First-principles data

## FeCo3Al2 (P-3m1), partner: Mg(0001)
r2SCAN meta-GGA results
W_adh with Mg(0001) (DFT, r²SCAN): 2.10 J/m2
r2SCAN wetting ratio with Mg(0001): 1.717
interfacial energy with Mg(0001) (r2SCAN): 0.90 J/m2

## W2CuAl5 (P4/mmm)
r2SCAN meta-GGA results
W_adh with Mg(0001) (DFT, r²SCAN): 1.88 J/m2
interfacial energy with Mg(0001) (r2SCAN): 0.72 J/m2
r2SCAN wetting ratio with Mg(0001): 1.542